{"compound": "orthorhombic BaYCuSe3", "space_group": "No. 63", "system": "(010) surface, outermost layer Ba, subsurface 2 Se, from the bulk band edges", "method": "r2SCAN+rVV10", "conduction band minimum below the vacuum level [eV]": 1.3}